Calculated properties

## amorphous gallium zinc oxide with an atomic Ga:Zn ratio of 2:1, Ga atom (bonded to 5 O; 3.84 Å from the defect) at an O vacancy holding two H (charge +2; as one H on metal and a hydroxyl; the missing O was bonded to 3 Ga; nearest metals Ga at 1.6 Å, Ga at 2.0 Å, Ga at 2.3 Å, Zn at 3.1 Å and Ga at 3.2 Å)
DFT (r2SCAN) results
remark: such values missed their lab check; a learned potential made the glass
quadrupole coupling C_Q of ⁷¹Ga: -18.7 MHz
field-gradient asymmetry η: 0.66

## non-crystalline Ga2O3, Ga atom (with a share of the trapped electrons; neighbours O at 1.87 and 1.91 Å; H at 1.66 Å; nearest metal Ga at 2.41 Å; 1.66 Å from the defect) at an O vacancy holding one H (charge -1; as H on metal; the missing O was bonded to 4 Ga; nearest metals Ga at 1.9 Å, Ga at 2.1 Å, Ga at 2.2 Å, Ga at 2.3 Å and Ga at 3.2 Å)
HSE06 on r2SCAN geometries results
remark: such values missed their lab check; a learned potential made the glass; metals trap two of the electrons, and in HSE06 such forms are almost never as stable as charge +1
quadrupole coupling C_Q of ⁷¹Ga: -21.7 MHz
field-gradient asymmetry η: 0.84

## amorphous In-Ga-Zn oxide (In:Ga:Zn = 2:1:1), Ga atom (bonded to 4 O; 3.46 Å from the defect) at interstitial H (charge -1; as H on metal; nearest metals Zn at 1.5 Å, Ga at 2.1 Å, In at 2.6 Å, In at 3.2 Å and Ga at 3.5 Å)
LAK on r2SCAN geometries results
remark: such values missed their lab check; a learned potential made the glass; usually not the lowest form at this charge
quadrupole coupling C_Q of ⁷¹Ga: 34.4 MHz

## low-density amorphous structure of InGaZnO4 at 5.24 grams per cubic centimetre, Ga atom (bonded to 4 O; 3.98 Å from the defect) at interstitial H (charge -1; as a hydroxyl; nearest metals Zn at 2.4 Å, Zn at 2.5 Å, Zn at 2.6 Å, In at 3.1 Å and Ga at 3.3 Å)
DFT (r2SCAN) results
remark: such values missed their lab check; a learned potential made the glass; metals trap two of the electrons, and in HSE06 such forms are almost never as stable as charge +1; includes a lasting rearrangement of the glass
quadrupole coupling C_Q of ⁷¹Ga: 23.0 MHz
field-gradient asymmetry η: 0.76

## amorphous In-Ga oxide (In:Ga = 1:1), Ga atom (bonded to 4 O; 3.32 Å from the defect) at interstitial H (charge -1; as H on metal; nearest metals Ga at 1.7 Å, In at 2.0 Å, Ga at 3.3 Å, In at 3.3 Å and In at 3.4 Å)
LAK on r2SCAN geometries results
remark: such values missed their lab check; a learned potential made the glass; usually not the lowest form at this charge
quadrupole coupling C_Q of ⁷¹Ga: 12.0 MHz

## amorphous indium gallium oxide with an atomic In:Ga ratio of 1:2, Ga atom (bonded to 5 O; to 6 O without the defect; 2.34 Å from the defect) at an O vacancy (charge 0; the missing O was bonded to 1 In and 3 Ga; nearest metals In at 1.8 Å, Ga at 1.9 Å, Ga at 2.3 Å, Ga at 2.3 Å and Ga at 3.2 Å)
LAK on r2SCAN geometries results
remark: such values missed their lab check; a learned potential made the glass
quadrupole coupling C_Q of ⁷¹Ga: -22.4 MHz

## amorphous In-Ga-Zn-O (In:Ga:Zn = 1:4:1), Ga atom (bonded to 5 O at 1.87 to 2.09 Å), undefected host, quenched structure no. 2
HSE06 on r2SCAN geometries results
remark: such values missed their lab check; a learned potential made the glass
quadrupole coupling C_Q of ⁷¹Ga: 17.6 MHz

## amorphous In-Ga-Zn-O (In:Ga:Zn = 3:1:1), Ga atom (bonded to 5 O at 1.84 to 2.13 Å), undefected host, quenched structure no. 1
r2SCAN with semicore states results
remark: such values missed their lab check; a learned potential made the glass
quadrupole coupling C_Q of ⁷¹Ga: -16.4 MHz

## amorphous In-Ga-Zn-O (In:Ga:Zn = 1:3:6), Ga atom (bonded to 4 O; 3.20 Å from the defect) at an O vacancy holding one H (charge +1; as H on metal; the missing O was bonded to 1 In, 2 Ga and 1 Zn; nearest metals Ga at 1.8 Å, Zn at 1.9 Å, In at 2.6 Å, Ga at 2.9 Å and Ga at 3.3 Å)
LAK on r2SCAN geometries results
remark: such values missed their lab check; a learned potential made the glass; includes a lasting rearrangement of the glass
quadrupole coupling C_Q of ⁷¹Ga: -20.4 MHz

## amorphous In-Ga-Zn-O (In:Ga:Zn = 2:2:1), Ga atom (bonded to 4 O at 1.80 to 1.84 Å), undefected host, quenched structure no. 4
LAK on r2SCAN geometries results
remark: such values missed their lab check; a learned potential made the glass
quadrupole coupling C_Q of ⁷¹Ga: 13.3 MHz

## amorphous In-Ga-Zn-O (In:Ga:Zn = 1:2:1), Ga atom (bonded to 4 O at 1.81 to 1.90 Å), undefected host, quenched structure no. 2
DFT (r2SCAN) results
remark: such values missed their lab check; a learned potential made the glass
quadrupole coupling C_Q of ⁷¹Ga: 17.7 MHz
field-gradient asymmetry η: 0.79

## amorphous In-Ga-Zn oxide (In:Ga:Zn = 1:3:2), Ga atom (bonded to 4 O at 1.84 to 1.85 Å), defect-free, quenched sample 7
r2SCAN with semicore states results
remark: such values missed their lab check; a learned potential made the glass
quadrupole coupling C_Q of ⁷¹Ga: 10.3 MHz

## amorphous In-Ga-Zn-O (In:Ga:Zn = 3:1:2), Ga atom (bonded to 4 O; 3.50 Å from the defect) at an O vacancy holding two H (charge +2; as one H on metal and a hydroxyl; the missing O was bonded to 2 In and 1 Ga; nearest metals Ga at 1.8 Å, In at 2.2 Å, In at 2.4 Å, Ga at 3.4 Å and Zn at 3.5 Å)
HSE06 on r2SCAN geometries results
remark: such values missed their lab check; a learned potential made the glass; the sign means little, as η is near 1
quadrupole coupling C_Q of ⁷¹Ga: 11.6 MHz

## amorphous In-Ga-Zn-O (In:Ga:Zn = 2:3:1), Ga atom (neighbours O at 1.84, 1.84, 1.86 and 1.87 Å; nearest metal Ga at 2.91 Å; 2.25 Å from the defect) at an O vacancy (charge +2; the missing O was bonded to 1 In and 2 Ga; nearest metals Ga at 2.2 Å, In at 2.3 Å, Ga at 2.4 Å, Ga at 3.4 Å and Zn at 3.5 Å)
LAK on r2SCAN geometries results
remark: such values missed their lab check; a learned potential made the glass
quadrupole coupling C_Q of ⁷¹Ga: 24.7 MHz
field-gradient asymmetry η: 0.42

## amorphous Ga-Zn oxide (Ga:Zn = 1:2), Ga atom (bonded to 4 O; 3.72 Å from the defect) at interstitial H (charge +1; as a hydroxyl; nearest metals Zn at 2.5 Å, Zn at 2.5 Å, Zn at 2.7 Å, Zn at 2.9 Å and Zn at 3.2 Å)
LAK on r2SCAN geometries results
remark: such values missed their lab check; a learned potential made the glass; includes a lasting rearrangement of the glass; the sign means little, as η is near 1
quadrupole coupling C_Q of ⁷¹Ga: 16.5 MHz

## amorphous In-Ga-Zn oxide (In:Ga:Zn = 1:1:2), Ga atom (bonded to 4 O at 1.84 to 1.88 Å), defect-free, quenched sample 4
HSE06 on r2SCAN geometries results
remark: such values missed their lab check; a learned potential made the glass
quadrupole coupling C_Q of ⁷¹Ga: -11.1 MHz

## amorphous indium gallium oxide with an atomic In:Ga ratio of 2:1, Ga atom (bonded to 5 O at 1.86 to 2.00 Å), undefected host, quenched structure no. 2
DFT (r2SCAN) results
remark: such values missed their lab check; a learned potential made the glass
quadrupole coupling C_Q of ⁷¹Ga: 9.1 MHz
field-gradient asymmetry η: 0.54

## amorphous gallium zinc oxide with an atomic Ga:Zn ratio of 5:1, Ga atom (bonded to 4 O; to 5 O without the defect; 2.20 Å from the defect) at an O vacancy holding one H (charge +1; as H on metal; the missing O was bonded to 3 Ga; nearest metals Ga at 1.7 Å, Ga at 1.8 Å, Ga at 2.2 Å, Ga at 3.5 Å and Ga at 3.5 Å)
LAK on r2SCAN geometries results
remark: such values missed their lab check; a learned potential made the glass
quadrupole coupling C_Q of ⁷¹Ga: 24.7 MHz

## amorphous In-Ga-Zn-O (In:Ga:Zn = 3:2:1), Ga atom (bonded to 5 O at 1.87 to 2.08 Å), undefected host, quenched structure no. 1
LAK on r2SCAN geometries results
remark: such values missed their lab check; a learned potential made the glass; the sign means little, as η is near 1
quadrupole coupling C_Q of ⁷¹Ga: 3.2 MHz

## amorphous In-Ga-Zn-O (In:Ga:Zn = 4:2:3), Ga atom (bonded to 5 O; 3.96 Å from the defect) at an O vacancy holding one H (charge -1; as H on metal; the missing O was bonded to 3 In; nearest metals In at 1.7 Å, In at 2.1 Å, In at 2.3 Å, Ga at 3.0 Å and Zn at 3.1 Å)
HSE06 on r2SCAN geometries results
remark: such values missed their lab check; a learned potential made the glass; it may ionize in a larger cell; metals trap two of the electrons, and in HSE06 such forms are almost never as stable as charge +1
quadrupole coupling C_Q of ⁷¹Ga: 11.4 MHz

## amorphous In-Ga-Zn-O (In:Ga:Zn = 4:1:1), Ga atom (neighbours O at 1.89, 1.93, 1.94 and 2.05 Å; H at 1.63 Å; nearest metal Zn at 3.18 Å; 1.63 Å from the defect) at an O vacancy holding one H (charge -1; as H on metal; the missing O was bonded to 2 In and 2 Ga; nearest metals Ga at 1.8 Å, Ga at 2.2 Å, In at 2.3 Å, In at 2.3 Å and Ga at 3.4 Å)
HSE06 on r2SCAN geometries results
remark: such values missed their lab check; a learned potential made the glass; the structure isn't a minimum in HSE06; it may ionize in a larger cell; metals trap two of the electrons, and in HSE06 such forms are almost never as stable as charge +1
quadrupole coupling C_Q of ⁷¹Ga: 9.1 MHz
field-gradient asymmetry η: 0.55